Computed values

r²SCAN gives AgGa2AsSe2 (I-4m2) a lattice thermal conductivity along a at 300 K by the Boltzmann equation in r2SCAN of 2.44 W/(m K), a lattice thermal conductivity along b at 300 K by the Boltzmann equation in r2SCAN of 2.44 W/(m K), a lattice thermal conductivity along c at 300 K by the Boltzmann equation in r2SCAN of 0.81 W/(m K), a free path beyond which half of the heat is carried at 300 K by the Boltzmann equation in r2SCAN of 12.6 nm, a mean lattice thermal conductivity with one isotope of each element at 300 K by the Boltzmann equation in r2SCAN of 1.91 W/(m K) and a share of the heat-carrying phonons' scattering that is by four-phonon collisions at 300 K by the Boltzmann equation in r2SCAN of 26.1 %.